formula	system	theory	remark	result
adsorbed P2 on Si-terminated CoSi₂(111)	-	rev-vdW-DF2	some starts fell apart, so it may be short-lived	shortest bond from adsorbate P to surface Co 2.36 Å; shortest bond from adsorbate P to surface Si 2.36 Å; P-P bond length within the adsorbate 2.34 Å
PCl₃ adsorption complex on clean Co(0001)	intact molecule, surface coverage 1.19 nm^-2	rev-vdW-DF2	at best metastable, as a reacted form is lower in r2SCAN+rVV10	shortest bond from adsorbate P to surface Co 2.05 Å